Simulation summary

| Crystal | Space group | System | Functional | Remark | Result |
|---|---|---|---|---|---|
| GaAl₂P₃ | I4̄m2 | - | mBEEF | - | calculated smallest direct gap 2.332 eV |
| In₃AlPAs₃ | Cm | - | PBEsol | without LO-TO splitting | highest Γ-point phonon frequency 382 cm-1 |
| Nb₂MoAl | P4₂/mmc | - | PET-OMAD-S (machine-learned potential) | - | bulk modulus K 165 GPa |
| Na₂Hg₂TeSe | C2/m | - | r2SCAN | - | average distance between each Se atom and its closest neighbour 2.528 Å; average distance between each Te atom and its closest neighbour 2.677 Å |
| Mg₂CuSi₂ | P4/mbm | - | r2SCAN | - | DOS within ~0.2 eV of E_F 0.369 states/eV per atom |
| Hg2MgZn3S4Se2 | Pm | - | MACE-MPA-0+D3(BJ) (machine-learned potential) | - | enthalpy of formation -0.67 eV/atom |
| Mg3BN3 | P63/mmc | +0.5% biaxial strain in the (11-20) plane | PBEsol | without LO-TO splitting | highest Γ-point phonon frequency 1806 cm-1 |
| YCu₃P | I4mm | cell parameters taken from YRh₃P | HSE06 | - | DOS within ~0.2 eV of E_F 0.287 states/eV per atom |
| Sn₄Se₅ | I4/m | - | r2SCAN | without LO-TO splitting | highest Γ-point phonon frequency 144 cm-1 |
| Zr₃Ta₂Al | Cmmm | - | LDA | - | DOS within ~0.4 eV of E_F 1.154 states/eV per atom |
| Ag₄Pt₂InAl | P6̄m2 | - | HSE06 | doubtful | DOS within ~0.2 eV of E_F 0.248 states/eV per atom |
| Ba₂H₃I | P3̄m1 | - | r2SCAN | - | lowest optical-branch frequency at the BZ center (negative for an imaginary mode) 65.10 cm-1; average ε_∞ 4.163; isotropically averaged refractive index n(λ → ∞) 2.040; refractive index difference n_e − n_o -0.047 |
| MnFeInGa | Pmmm | - | HSE06 | - | calculated band gap 0.00 eV |
| Mg₂Pb₃ | R3̄m | - | HISS | without LO-TO splitting | highest Γ-point phonon frequency 218 cm-1 |
| CoNi₅ | Cmmm | - | EAM (force field) | - | volume per atom 10.9 Å³ per atom |
| Hf₃TaO | Pm3̄m | uniaxial strain ε = +1.5% along [110] | PET-OMat-S (machine-learned potential) | without LO-TO splitting | highest Γ-point phonon frequency 475 cm-1 |
| Hf₄ZnSnC₂ | P6̄m2 | - | vdW-DF3-opt2 | - | volume per atom 16.7 Å³ per atom |
| ordered WS₁.₅Se₀.₅ | Pm | - | optPBE-vdW | - | calculated band gap 1.10 eV |
| Cu₂SbAsS₈ | C2 | - | r2SCAN+D3(BJ) | - | lowest optical-branch frequency at the BZ center (negative for an imaginary mode) 53.28 cm-1 |
| Ta3NbRe2 | P4/mmm | - | SevenNet-0 (machine-learned potential) | - | enthalpy of formation -0.28 eV/atom |
| CaNiAgSi₂ | I4̄m2 | - | PET-OMat-S (machine-learned potential) | - | volume per atom 17.3 Å³ per atom |
| LiBa2AgSb2 | P-6m2 | - | PBE0-1/3 | - | volume per atom 31.6 Å³ per atom |
| PtAuGa | P6₃/mmc | cell parameters taken from PtNiGa | HSE06 | - | calculated band gap 0.00 eV |
| Zr₃W₂AlC₂ | P3m1 | - | SevenNet-0 (machine-learned potential) | - | C44 49.56 GPa; VRH Poisson's ratio 0.360; isotropic aggregate V_P 5.129 km/s; transverse elastic wave velocity in the polycrystal 2.398 km/s; Debye temperature from elastic constants 316.4 K |